formula & symmetry & theory & total magnetization from a noncollinear calculation [μB per formula unit] \\
\hline
Heusler Fe$_2$VSi & - & r2SCAN, by a search for non-collinear orders & 0.00 \\
pyrochlore Pb$_4$Ru$_4$O$_{13}$ & - & r2SCAN, by a search for non-collinear orders & 0.00 \\
Ni$_{16}$CoSi$_7$O$_{32}$ & Cm & r2SCAN+U, by a search for non-collinear orders & 0.00 \\